DFT results

| Crystal | Symmetry | Case | Method | Volume per atom [Å3/atom] |
|---|---|---|---|---|
| W3PtS6Se2 | P3m1 | - | rev-vdW-DF2 | 19 |
| CsPdO6Br | P312 | (11-20) biaxial strain, ε = +2.25% | vdW-DF-cx | 17 |